DFT results

Ag3GaMgZn(100) (P2_1/m) (14.8 Å film) was studied in HSE06, where its work function equals 4.07 eV.
Within r2SCAN, BaCuIrNi(11-20) (R3m) (6.3 Å film) is found to have a work function of 3.38 eV.
Within HSE06, CoCuNi2 (R-3m) (remark: doubtful: the run may have ended in a false, metastable or unconverged electronic or spin state) is found to have a density of electronic states g(E) within roughly 0.2 eV on either side of the Fermi level of 0.461 states/eV per atom, a near-E_F spin polarization of -53.63 % and a largest on-site spin moment of 2.152 Bohr magnetons.
The (10-10) surface of Pt2Te (P63/mmc) (13.5 Å film) was studied in HSE06, where its calculated E_g equals 0.00 eV.
Within PBEsol, CoHfScZn (P4mm) is found to have an atomic volume of 16.3 A^3/atom.
Within PBEsol, the (110) surface of Sr2RuH6 (Fm-3m) (10.6 Å film) is found to have an IP of 3.93 eV.
Within r2SCAN+rVV10, a Zn-on-Ta substitution (Zn_Ta) in Ba3O9SrTa2 (P-3m1) (1 in 4) is found to have a calculated largest E_g near the Fermi energy of 3.107 eV and a calculated energy separation between the highest filled and lowest empty states of 0.000 eV.
A 2D sheet of ordered ReSe0.5Te1.5 (P-1) (1 layer) was studied in r2SCAN+D3(BJ), where its cleavage energy E_cl equals 0.41 J/m2.
A neutral Ga vacancy in In2GaTe2Se (I4mm) (30-atom cell) was studied in PBEsol, where its density of electronic states g(E) within roughly 0.4 eV on either side of the Fermi level equals 0.388 states/eV per atom.
A (110)-oriented slab of AuMgY2 (about 8 Å thick) was studied in r2SCAN, where its work function equals 3.68 eV.
A neutral native In interstitial (In_i) in ordered InSe0.75S0.25 (Imm2) (32-atom cell) was studied in r2SCAN+rVV10 (remark: doubtful: the cells may differ in a second way, such as a distortion that only some of them made, so their differences needn't come from the stated change), where its calculated largest E_g near the Fermi energy equals 0.696 eV.
AlGaNi2Zr8 (P422) was studied in HSE06, where its density of electronic states g(E) within roughly 0.4 eV on either side of the Fermi level equals 0.924 states/eV per atom, its highest Γ-point phonon frequency of the simulation cell equals 327.7 cm-1 and its enthalpy of mixing ΔH_mix from the P4/mcc end members Zr4NiAl and Zr4NiGa equals -0.976 meV/atom.
Sr3Ag2Zn2P4 (P-3m1) was studied in LDA, where its density of electronic states g(E) within roughly 0.4 eV on either side of the Fermi level equals 0.118 states/eV per atom.
A (001)-oriented slab of Nb8TaTi2 (about 12 Å thick (on the ordered crystal's own axes), with Sc for the outermost Nb) was studied in PBEsol, where its calculated E_g equals 0.00 eV.
Within PBEsol, As2Cs3Na2Rb(11-20) (P3m1) (10.8 Å film) is found to have a calculated E_g (direct) of 0.252 eV.
Pb substituting for Sn (site 5 of 7) in Ni6Sn7Bi (Pm) (1 in 14) was studied in r2SCAN+SOC, where its substitution energy equals 0.56 eV.